Computed values

According to MACE-MPA-0 (machine-learned potential), CsCl-type YRh has an enthalpy of formation of -0.8 eV atom⁻¹. In experiments on it, the formation enthalpy is -152 kJ/mol (298 K, high temperature calorimetry).

According to PBE, trigonal HfTaNb2N4 in P3m1, no. 156 has an enthalpy of formation of -1.2 eV atom⁻¹.

According to optB86b-vdW, HfSi2N4 in Pm (remark: doubtful: it includes the strain energy of another functional's geometry) has an enthalpy of formation of -1.2 eV atom⁻¹.

According to MACE-MPA-0 (machine-learned potential), monoclinic Zr6Co4GeSi5 in Cm, no. 8 has an enthalpy of formation of -0.8 eV atom⁻¹.

According to PBE+D3(BJ), orthorhombic Na2SrCdSb2 in Pmc2_1, no. 26 (remark: doubtful: it includes the strain energy of another functional's geometry) has an enthalpy of formation of -0.6 eV atom⁻¹.

According to PBE+D3(BJ), monoclinic HfTiN2Cl2 in P2_1/m, no. 11 has an enthalpy of formation of -1.8 eV atom⁻¹.

At the LDA level, monoclinic In4AlGaAs6 in Cm, no. 8 (remark: doubtful: it includes the strain energy of another functional's geometry) shows an enthalpy of formation of -0.3 eV atom⁻¹.

At the r2SCAN+rVV10 level, Ge2Sb2Te5 in Cm (remark: doubtful: it includes the strain energy of another functional's geometry) shows an enthalpy of formation of 0.0 eV atom⁻¹. In the lab, Ge2Sb2Te5 (layered tetradymite-like, P-3m1) shows a formation enthalpy of -96.16 kJ/mol (298 K, silver-saturated, extrapolated from 455-505 K, EMF of galvanic cells).